Calculated properties

According to SOGGA, substitutional Zn on the Cu site (Zn(Cu)) in Cu4PtTa [F-43m] (1 in 16) has a density of states within about 0.4 eV of the Fermi level of 0.410 states/eV per atom.

At the EV93 level, a neutral U-site vacancy (V(U)) in UAsTe [P4/nmm] (24-atom cell) shows a density of states within about 0.4 eV of the Fermi level of 1.443 states/eV per atom, a spin polarisation near the Fermi level of 80.65 %, a net spin moment of the cell of 14.25 μB and a largest spin moment on one atom of 2.110 μB.

According to LDA, substitutional Pt on the Pd site (Pt(Pd)) (site 2 of 3) in SnPd4Ba2Sb3 [C222] (1 in 12) has a density of states within about 0.4 eV of the Fermi level of 0.531 states/eV per atom.

According to BEEF-vdW, Ni3RuY2Si4 [P-4m2] has a density of states within about 0.4 eV of the Fermi level of 0.410 states/eV per atom.